compound, space group, theory, result, expt.
NbMo2Pt, P42/mmc, r²SCAN, density 12.42 g/cm^3; average nearest-neighbor distance 2.594 Å; a-axis length 5.031 Å; c 5.071 Å; average nearest-neighbor distance at the 14-coordinate Nb site 2.930 Å, -
CuLaNi4, "F-43m, no. 216", r²SCAN, density 8.649 g/cm^3; average nearest-neighbor distance 2.577 Å; a-axis length 6.950 Å; average nearest-neighbor distance at the 16-coordinate La site 2.916 Å, -
Au2CdS2SeSiTe, "Cm, no. 8", HSE06, density 6.557 g/cm^3; average nearest-neighbor distance 2.322 Å; a-axis length 8.785 Å; lattice constant b 8.091 Å; c 7.146 Å; β (conventional cell) 126.6 deg, -
Br3ClCs2I2Pb, "Fmm2, no. 42", r²SCAN, density 4.602 g/cm^3; average nearest-neighbor distance 3.019 Å; a-axis length 10.81 Å; lattice constant b 11.60 Å; c 11.53 Å; average nearest-neighbor distance for bromine atoms 2.756 Å, -
ordered LaTa0.5Nb0.5S4, "C2, no. 5", HSE06, density 4.776 g/cm^3; average nearest-neighbor distance 2.449 Å; a-axis length 8.152 Å; lattice constant b 13.82 Å; c 6.178 Å; β (conventional cell) 126.1 deg, -
ordered Ga0.75In0.25P0.75Sb0.25, "Amm2, no. 38", r²SCAN, density 4.739 g/cm^3; average nearest-neighbor distance 2.412 Å; a-axis length 4.044 Å; lattice constant b 8.117 Å; c 11.50 Å; average nearest-neighbor distance at the 4-coordinate In site 2.570 Å, -
BaPdTe2, "I-4m2, no. 119", PBEsol, density 6.960 g/cm^3; average nearest-neighbor distance 2.862 Å; a-axis length 4.668 Å; c 10.93 Å; average nearest-neighbor distance at the 4-coordinate Pd site 2.618 Å, -
AgCuO4S, "I-4, no. 82", r²SCAN, density 4.783 g/cm^3; average nearest-neighbor distance 1.708 Å; a-axis length 5.739 Å; average nearest-neighbor distance at the 4-coordinate Cu site 2.088 Å, -
CdMg6S7, "R3m, no. 160", r²SCAN, density 2.482 g/cm^3; average nearest-neighbor distance 2.456 Å; a-axis length 4.026 Å; c 69.04 Å; average nearest-neighbor distance at the 4-coordinate Mg site 2.456 Å, -
AsMg2N3, "Cmc21, no. 36", r²SCAN, density 3.827 g/cm^3; average nearest-neighbor distance 1.875 Å; a-axis length 9.929 Å; lattice constant b 5.746 Å; c 5.036 Å; average nearest-neighbor distance around As (CN = 4) 1.804 Å, -
NbPd3W2, "P4/mmm, no. 123", r²SCAN, density 14.01 g/cm^3; average nearest-neighbor distance 2.737 Å; a-axis length 2.737 Å; c 12.34 Å; average nearest-neighbor distance at the 12-coordinate Pd site 2.795 Å, -
ordered Cd0.5Hg0.5Be2S3, "P3m1, no. 156", HSE06, density 4.244 g/cm^3; average nearest-neighbor distance 2.184 Å; a-axis length 3.625 Å; c 18.61 Å; average nearest-neighbor distance at the 4-coordinate Be site 2.170 Å, -
Cu2O3Si, "Cmc21, no. 36", PBEsol, density 4.327 g/cm^3; average nearest-neighbor distance 1.707 Å; lattice constant b 6.337 Å; c 5.239 Å; average nearest-neighbor distance at the 4-coordinate O site 2.043 Å, -
Ru3CuSi2, P4/mmm, r²SCAN, density 9.372 g/cm^3; average nearest-neighbor distance 2.484 Å; a-axis length 2.900 Å; c 8.908 Å; average nearest-neighbor distance at the 14-coordinate Cu site 2.748 Å, -
BrCl2Sc, "P1, no. 1", r2SCAN+D3(BJ), density 2.962 g/cm^3; average nearest-neighbor distance 2.526 Å; a-axis length 6.426 Å; lattice constant b 6.446 Å; c 7.024 Å; average nearest-neighbor distance around Br (CN = 2) 2.637 Å, -
Br3HgITi2, "Cm, no. 8", r²SCAN, density 5.189 g/cm^3; average nearest-neighbor distance 2.764 Å; a-axis length 19.27 Å; lattice constant b 3.515 Å; c 6.278 Å; β (conventional cell) 93.79 deg, -
Sr3PBr3, Pm-3m, HSE06, density 3.710 g/cm^3; average nearest-neighbor distance 3.102 Å; a-axis length 6.204 Å; average nearest-neighbor distance at the 6-coordinate P site 3.102 Å, -
ordered Mo0.5W1.5Ta, "Cmm2, no. 35", r²SCAN, density 16.96 g/cm^3; average nearest-neighbor distance 2.737 Å; a-axis length 3.189 Å; lattice constant b 4.570 Å; c 13.56 Å; average nearest-neighbor distance at the 14-coordinate Mo site 2.947 Å, -
strontium gallium tantalate, "C2/m, no. 12", PBEsol, density 7.090 g/cm^3; average nearest-neighbor distance 2.094 Å; a-axis length 9.639 Å; lattice constant b 5.566 Å; c 5.593 Å; β (conventional cell) 125.4 deg, -
Ga2LaSr, "Amm2, no. 38", PBEsol, density 5.392 g/cm^3; average nearest-neighbor distance 2.931 Å; a-axis length 4.286 Å; lattice constant b 4.538 Å; c 11.59 Å; average nearest-neighbor distance at the 6-coordinate La site 3.224 Å, -
Cu5PZr, "P4/mmm, no. 123", r²SCAN, density 7.312 g/cm^3; average nearest-neighbor distance 2.472 Å; a-axis length 3.850 Å; c 6.741 Å; Cu-site bond distance averaged over the first neighbor shell 2.599 Å, -
H2NNa, "Pmmn, no. 59", r²SCAN, density 1.719 g/cm^3; average nearest-neighbor distance 1.367 Å; a-axis length 3.339 Å; lattice constant b 3.929 Å; c 5.745 Å; average nearest-neighbor distance around Na (CN = 11) 2.567 Å, "H2NNa (orthorhombic, Fddd): density = 1.39 g/cm³"
AsSiW6, "Pm-3, no. 200", r²SCAN, density 16.59 g/cm^3; average nearest-neighbor distance 2.530 Å; a-axis length 4.942 Å; average nearest-neighbor distance at the 14-coordinate W site 2.872 Å, -
ordered TiWGe0.5Si0.5, "P4mm, no. 99", r²SCAN, density 9.847 g/cm^3; average nearest-neighbor distance 2.582 Å; a-axis length 3.691 Å; c 6.984 Å; average nearest-neighbor distance at the 8-coordinate W site 2.647 Å, -
Ag4Pd4Pt, "I4/mmm, no. 139", r²SCAN, density 12.23 g/cm^3; average nearest-neighbor distance 2.795 Å; a-axis length 8.544 Å; c 3.913 Å; average nearest-neighbor distance around Pd (CN = 12) 2.817 Å; average nearest-neighbor distance around Pt (CN = 12) 2.804 Å, -
ZrTaSn2S8, C2/m, r²SCAN, density 4.470 g/cm^3; average nearest-neighbor distance 2.519 Å; a-axis length 12.74 Å; lattice constant b 7.412 Å; c 7.226 Å; β (conventional cell) 123.5 deg, -
HfSc2Cu3Al6, C2/m, r²SCAN, density 5.366 g/cm^3; average nearest-neighbor distance 2.817 Å; a-axis length 9.775 Å; lattice constant b 5.665 Å; c 6.940 Å; β (conventional cell) 90.01 deg, -
TaNbCo2SiGe, I-4, HSE06, density 9.282 g/cm^3; average nearest-neighbor distance 2.407 Å; a-axis length 5.606 Å; c 11.21 Å; average nearest-neighbor distance around Si (CN = 4) 2.405 Å; average nearest-neighbor distance around Ge (CN = 4) 2.451 Å, -
CSi3, "P31m, no. 157", r²SCAN, density 2.712 g/cm^3; average nearest-neighbor distance 1.918 Å; a-axis length 5.957 Å; c 5.755 Å; average nearest-neighbor distance around Si (CN = 4) 2.203 Å; average nearest-neighbor distance around C (CN = 4) 1.932 Å, -
CuTi4, "I4/mmm, no. 139", r²SCAN, density 5.269 g/cm^3; average nearest-neighbor distance 2.752 Å; a-axis length 2.895 Å; c 19.17 Å; average nearest-neighbor distance at the 8-coordinate Cu site 2.690 Å, -
CuGa4Pd, "P4/mmm, no. 123", r²SCAN, density 7.495 g/cm^3; average nearest-neighbor distance 2.506 Å; a-axis length 4.133 Å; c 5.823 Å; average nearest-neighbor distance at the 8-coordinate Pd site 2.560 Å, -
CuRh4, "I4/m, no. 87", r²SCAN, density 11.82 g/cm^3; average nearest-neighbor distance 2.649 Å; a-axis length 5.959 Å; c 3.761 Å; average nearest-neighbor distance around Rh (CN = 12) 2.663 Å, -